Computed values

At the ωB97X-D3(BJ) level, the product complex of the gas-phase ligand exchange RuCl4 + Al(C2H5)3 → Ru(C2H5)Cl3 + Al(C2H5)2Cl (singlet) shows a length of the additional Ru-C bond between the two reactants of 2.32 Å, a Ru-C Mayer bond order (extra bond between the reactants) of 0.29, a length of the additional Ru-H bond between the two reactants of 1.85 Å, a Ru-H Mayer bond order (extra bond between the reactants) of 0.26, a length of the additional Cl-Al bond between the two reactants of 2.32 Å and a Cl-Al Mayer bond order (extra bond between the reactants) of 0.55.